crystal	space group	functional	remark	formation energy per atom [eV/atom]
BaAl2ZrO6	I-42m	DFT (r2SCAN)	-	-3.2
Fe5Co2	C2/m	mBEEF	doubtful: it includes the strain energy of another functional's geometry	-0.1
CoNi3Ge2Si2	Amm2	MS2	doubtful: it includes the strain energy of another functional's geometry	-0.3
ZrScAg8	C2/m	DFT-PBEsol	-	-0.1